{"compound": "BaNb₂O₃(PO₄)₂", "space_group": "R-3m, #166", "method": "r2SCAN shifted to the HSE06 gap", "refractive index at 589 nm (E ⊥ c)": 1.97, "RI at 589 nm (along c)": 1.92}
{"compound": "NH₄Y(SO₄)₂·H₂O", "space_group": "P2₁/c, #14", "method": "r2SCAN", "DOS effective mass md* of the conduction band [m_0]": 4.2, "effective density of states at the conduction band edge at 300 K [per cm³]": 2.1e+20, "energy difference between the first and second conduction bands [eV]": 0.00, "hole effective mass mh* [m_0]": 23, "hole density-of-states effective mass [m_0]": 15, "valence-band effective DOS at 300 K [per cm³]": 1.5e+21}
{"compound": "Cs2Ti6O13", "space_group": "C2/m", "method": "r2SCAN", "cell volume per atom [A^3/atom]": 13}
{"compound": "TaNbMnRu", "space_group": "P4mm, #99", "method": "r2SCAN", "Ta 5d projected DOS at the Fermi level (states/eV per Ta atom)": 0.31, "Nb 4d projected DOS at the Fermi level (states/eV per Nb atom)": 0.63, "Mn 3d projected DOS at the Fermi level (states/eV per Mn atom)": 0.29, "Ru 4d projected DOS at the Fermi level (states/eV per Ru atom)": 0.42}